We ran MS0 on Ce2GaAl4Si (Amm2) and found that its N(E) within ~0.2 eV of E$_{F}$ is 1.172 states/eV per atom.
When VRuPdSi$_{3}$ (Pmm2) (keeping the VRuCoSi$_{3}$ lattice) is calculated with HSE06 hybrid DFT, the N(E) within ~0.2 eV of E$_{F}$ is 0.296 states/eV per atom.
When L12 Pt$_{3}$Sn is calculated with revTPSS, the N(E) within ~0.2 eV of E$_{F}$ is 0.303 states/eV per atom and the average Fermi velocity is 3.141 10⁵ m/s.
When Ga$_{3}$Al$_{2}$N$_{4}$Sb (Cm) is calculated with SG4, the N(E) within ~0.2 eV of E$_{F}$ is 0.153 states/eV per atom.
When Hg$_{3}$AlSn$_{4}$ (Cmmm) is calculated with DFT (PBEsol) (remark: doubtful), the N(E) within ~0.2 eV of E$_{F}$ is 0.477 states/eV per atom.
When Sr$_{2}$RuAlO$_{6}$ (Fm$\bar{3}$m) ((001) biaxial strain, ε$_{∥}$ = +2%, ε$_{⊥}$ = 0) is calculated with DFT (PBEsol) (remark: not the ground state), the N(E) within ~0.2 eV of E$_{F}$ is 0.266 states/eV per atom, the spin polarization near E$_{F}$ is 14.65 %, the maximum local spin moment is 1.293 Bohr magnetons, the ΔE vs. the undeformed cell is 10.53 meV atom⁻¹ and the average in-plane normal stress (+ tensile, − compressive) is 7.385 GPa.
We ran r2SCAN meta-GGA on CaCo$_{5}$ (P6/mmm) (strained +1.2% in shear between [11$\bar{2}$0] and [1$\bar{1}$00]) (remark: doubtful: the cells may be in different spin or electronic states, so their differences needn't come from the stated change) and found that its N(E) within ~0.2 eV of E$_{F}$ is 0.970 states/eV per atom, its spin polarization near E$_{F}$ is -79.17 % and its maximum local spin moment is 1.831 Bohr magnetons.
When Hf$_{5}$ZrC$_{2}$P$_{2}$ (Amm2) (+1.5% (100) biaxial strain) is calculated with r2SCAN+SOC, the N(E) within ~0.2 eV of E$_{F}$ is 0.358 states/eV per atom.
When IrPtAg$_{2}$Al$_{4}$ (P4mm) (+3% [100] uniaxial strain, lateral dimensions fixed) is calculated with DFT-LDA, the N(E) within ~0.2 eV of E$_{F}$ is 0.332 states/eV per atom.
When Sr$_{2}$PtZn (R3m) is calculated with rMS-RPBEl, the N(E) within ~0.2 eV of E$_{F}$ is 0.564 states/eV per atom.
When A15 V3Pt (Pm-3n) (at 6 GPa) is calculated with DFT-LDA, the N(E) within ~0.2 eV of E$_{F}$ is 1.426 states/eV per atom.
We ran r2SCAN+SOC on YGaSnSi (P4/mmm) (keeping the YGaSiGe lattice) and found that its N(E) within ~0.2 eV of E$_{F}$ is 0.410 states/eV per atom.
We ran DFT (PBEsol) on Ti$_{3}$ZrNb$_{2}$GeSi$_{2}$ (Amm2) and found that its N(E) within ~0.2 eV of E$_{F}$ is 0.420 states/eV per atom.
We ran WC on Zr$_{2}$TiMg$_{3}$ (P4/mmm) and found that its N(E) within ~0.2 eV of E$_{F}$ is 0.722 states/eV per atom.
When W$_{2}$SnS$_{6}$ (P3m1) ((0001) biaxial strain, ε$_{∥}$ = -3%, ε$_{⊥}$ = 0) is calculated with vdW-DF2, the N(E) within ~0.2 eV of E$_{F}$ is 0.118 states/eV per atom.
We ran r2SCAN-L on Ti$_{4}$Mn$_{3}$Rh (P4/mmm) ([110] axis strained uniaxially by -1.5%) (remark: doubtful: the average over energy may be far from the value at the Fermi level itself, and can even change the other way) and found that its N(E) within ~0.2 eV of E$_{F}$ is 0.852 states/eV per atom.